Compound; Space group; System; Method; Result
Hg3 Pb3 S1 Se1 Te4; Cm, #8; -; DFT (PBEsol); "directionally averaged hole effective mass (harmonic mean) 0.383 m_e; E_mix (ref. Pb3Hg3SeTe5 and Pb3Hg3SeS5, both Cm) 17.78 meV/atom"
Hf2TaMoSi2; Pmn21; (100) surface, 5.3 Å film; DFT (PBEsol); γ_surf 2.94 J m-2